[transition-state theory on r²SCAN+rVV10] single Zr atom adsorbed on Ir(100) (remark: this method missed its lab check on barriers): rate constant k_hop(25 °C) per path, easiest direction = 1.6e-06 s⁻¹, rate constant k_hop(100 °C) per path, easiest direction = 0.0073 s⁻¹, rate constant k_hop(250 °C) per path, easiest direction = 110 s⁻¹, rate constant k_hop(400 °C) per path, easiest direction = 22000 s⁻¹
[transition-state theory on PBEsol with r²SCAN+rVV10's prefactor] single Zn atom adsorbed on Al(111) (remark: the same calculation in r2SCAN+rVV10 missed its lab check on barriers; only a scale, as the barrier is under 3 kT): rate constant k_hop(25 °C) per path, easiest direction = 1.9e+11 s⁻¹, rate constant k_hop(100 °C) per path, easiest direction = 2.9e+11 s⁻¹, rate constant k_hop(250 °C) per path, easiest direction = 4.7e+11 s⁻¹, rate constant k_hop(400 °C) per path, easiest direction = 6.2e+11 s⁻¹
[transition-state theory on PBEsol with r²SCAN+rVV10's prefactor] single Cr atom adsorbed on Pt(111) (remark: the same calculation in r2SCAN+rVV10 missed its lab check on barriers): rate constant k_hop(25 °C) per path, easiest direction = 8.5e+09 s⁻¹, rate constant k_hop(100 °C) per path, easiest direction = 2.7e+10 s⁻¹, rate constant k_hop(250 °C) per path, easiest direction = 1e+11 s⁻¹